Mo(110)-(2×1) with 0.5 ML of O in threefold hollow sites, F atom (bonded to 3 Mo of the surface; one of 2 alike) of reacted MoF6 (split into F4Mo (on Mo and O) and 2 × F (on Mo)), coverage 0.89 × 10¹⁴ cm⁻² by r2SCAN+rVV10 (remark: other products may be lower) -> shortest bond length F-Mo (to the surface) 2.10 Å, longest bond length F-Mo (to the surface) 2.29 Å, height above the adsorbate-free surface's top heavy atom 0.2 Å